Simulation summary

At the HSE06 at r2SCAN's lattice level, a complex of an O self-interstitial and an Al-on-Ga substitution in IGZO (InGaZnO<sub>4</sub>) (No. 10) (Ga and Zn ordered in rows, charge -2, C1 symmetry, local vibrational mode: the highest of 3 found about its light atoms) (remark: its lab check passed, but had no case like this; the structure may be metastable in r2SCAN) shows a harmonic wavenumber of 826 cm-1. At the rev-vdW-DF2 level, the band of the antisymmetric C-H stretch of CH3 bonded to C (2 modes per cell) at the reacting site after the step O-SiMe3* + ZnEt2 → O-ZnEt* + SiMe3Et (earlier: SiMe3(NMe2) binds at O-H and loses NMe2 as HNMe2) on α-cristobalite SiO2(101) with 4.9 single silanols per nm² (1.6 nm² cell) (remark: such values missed their lab check in r2SCAN+rVV10; the product may have lower forms) shows a harmonic wavenumber (intensity-weighted mean) of 2994 cm-1. According to r2SCAN+rVV10, a gain peak (mostly the O-H stretch of weakly hydrogen-bonded OH bonded to two Hf; the higher in wavenumber of 2 such) in the infrared difference spectrum (after less before, reacting groups only, field normal to the surface, 20 cm-1 line width) of the step O-H* + (O)2HfCl2* → (O)3HfCl* + HCl (earlier: HfCl4 binds at O-H and loses Cl as HCl, then the grafted group loses Cl as HCl to another O-H; one surface proton had also moved) on hydroxylated m-HfO<sub>2</sub>(001) with 7.6 bridging OH/nm² (1.1 nm² cell) (remark: such values missed their lab check in r2SCAN+rVV10; the product may have lower forms) has a harmonic wavenumber of 3722 cm-1. At the r2SCAN+rVV10 level, the band of the antisymmetric deformation of CH3 bonded to three Ru (2 modes per cell) at the reacting site after the step NMe2* → NMe* + CH3* (earlier: NMe2 is adsorbed alone) on clean (0001) surface of ruthenium (1.0 nm² cell) (remark: such values missed their lab check in r2SCAN+rVV10; the product may have lower forms) shows a harmonic wavenumber (intensity-weighted mean) of 1321 cm-1 and a harmonic wavenumber with D in place of H of 959 cm-1.